## anticotunnite Li2O, uniaxial [001] strain of +1.5%, laterally clamped
hybrid DFT (HSE06) results
remark: doubtful: the differences between the cells may be largely numerical noise or rounding
CBM effective mass: 0.76 m_0

## Mg2SnGe2O8 (C2/m)
hybrid DFT (HSE06) results
calculated direct band gap: 4.969 eV
hole conductivity effective mass (directional harmonic mean): 2.734 m_0